At the r2SCAN+rVV10 level, the band of the torsion of NH2 bonded to Hf (mixed with the bend of OH bonded to Hf and Si; one mode per cell) at the reacting site after the step O-HfBr3* + NH3 → O-HfBr2(NH2)* + HBr (earlier: HfBr4 binds at O-H and loses Br as HBr) on α-cristobalite SiO₂(101) surface with 4.9 single silanol groups per nm² (slab model with a cell area of 1.6 nm²) (remark: the product may have lower forms; less sure, as it couples to atoms that were held) shows a share of the named motion in the band of 51 %.